First-principles data

According to r²SCAN+U shifted to the HSE06 gap, Ag3UBr2F6 (C2/m, No. 12) has a refractive index (589 nm, 41° from c) of 1.77, a RI at 589 nm (along b) of 1.86 and a 589 nm refractive index along an indicatrix axis inclined at 43° to a of 1.89.
At the r²SCAN shifted to the HSE06 gap level, RbGaSiO4 (P31c, No. 159) shows a refractive index for 589 nm light polarised normal to the c axis of 1.60 and a c-axis refractive index at 589 nm of 1.58. Experimentally, RbGaSiO4 (phase not stated) has a refractive index of 1.576 (at 589 nm).
According to r²SCAN+rVV10 shifted to the HSE06 gap, K2CeBr4F2 (C2/m) has a refractive index (589 nm, 47° from c) of 1.76, a 589 nm refractive index along an indicatrix axis inclined at 36° to a of 1.99 and a RI at 589 nm (along b) of 2.07.
According to r²SCAN+rVV10 shifted to the HSE06 gap, AgI (P63mc) has a refractive index for 589 nm light polarised normal to the c axis of 2.32 and a c-axis refractive index at 589 nm of 2.50. Measurements on AgI (phase not stated) find a refractive index of 2.21 (in the basal plane) and a refractive index of 2.2 (at 659 nm, along c).